{"compound": "Cu2HgSiSe2S2", "space_group": "C2", "method": "DFT (r2SCAN)", "low-frequency dielectric constant": 14.6}
{"compound": "WO2", "space_group": "P42/mnm", "method": "r2SCAN+U", "mean phonon frequency ⟨ω⟩ for W atoms [cm-1]": 183, "mean phonon frequency ⟨ω⟩ for O atoms [cm-1]": 463}
{"compound": "La3Si6N11", "space_group": "P4bm", "method": "DFT (r2SCAN)", "remark": "signs depend on the cell's orientation", "Pockels tensor component r33 [pm/V]": -2.16, "Pockels tensor component r13 [pm/V]": -2.01, "Pockels tensor component r51 [pm/V]": -0.82}
{"compound": "GdNbO4", "space_group": "P2/c", "method": "DFT (r2SCAN)", "Gd RMS displacement per axis at 298 K [Å]": 0.064, "Nb RMS displacement per axis at 298 K [Å]": 0.059, "O RMS displacement per axis at 298 K [Å]": 0.079}
{"compound": "Sm3AuO6", "space_group": "P-1", "method": "DFT (r2SCAN)", "shortest Au–O distance [Å]": 2.00, "shortest Sm–O distance [Å]": 2.27}
{"compound": "3R β-CuSCN", "system": "conduction electrons", "method": "HSE06 + spin-orbit coupling", "(PF/τ)_max (300 K) [×10¹⁰ W/(m K² s)]": 27, "(PF/τ)_max (600 K) [×10¹⁰ W/(m K² s)]": 63, "(PF/τ)_max (900 K) [×10¹⁰ W/(m K² s)]": 90}
{"compound": "La3AgO6", "space_group": "P2/m", "method": "DFT (r2SCAN)", "highest LO frequency of the IR-active modes [cm-1]": 636}
{"compound": "Sc3AlO6", "space_group": "Cmc2_1", "method": "DFT (r2SCAN)", "remark": "without LO-TO splitting", "highest-frequency Γ mode without LO–TO splitting [cm-1]": 801}
{"compound": "Ag3P11", "space_group": "Cm", "system": "at 600 K", "method": "DFT (r2SCAN)", "phonon frequency below which 50% of the heat is carried [cm-1]": 29, "phonon frequency below which 90% of the heat is carried [cm-1]": 139}
{"compound": "Ga2Se2S", "space_group": "Cc", "method": "DFT (r2SCAN)", "44 component of the elastic stiffness tensor in Voigt notation [GPa]": 25.0, "55 component of the elastic stiffness tensor in Voigt notation [GPa]": 24.0, "66 component of the elastic stiffness tensor in Voigt notation [GPa]": 18.4, "15 component of the elastic stiffness tensor in Voigt notation [GPa]": -2.1, "25 component of the elastic stiffness tensor in Voigt notation [GPa]": -1.1, "35 component of the elastic stiffness tensor in Voigt notation [GPa]": -2.5}
{"compound": "Li2SrGeS4", "space_group": "I-42m", "method": "DFT (r2SCAN)", "root mean square atomic displacement (S, ∥ c, 298 K) [Å]": 0.112, "rms vibrational amplitude of sulfur in a direction perpendicular to c at 298 K [Å]": 0.100}
{"compound": "Ba2Se3S", "space_group": "P1", "system": "at 300 K", "method": "r2SCAN+rVV10", "phononic part of the thermal conductivity [W/(m K)]": 1.7, "lattice thermal conductivity without isotope scattering [W/(m K)]": 1.7, "κL at 100 nm grain size [W/(m K)]": 1.3, "lattice component of thermal diffusivity [mm²/s]": 1.4, "CV/V [MJ/(m³ K)]": 1.24, "anharmonic phonon line width in % of frequency (heat-capacity-weighted average)": 2.9}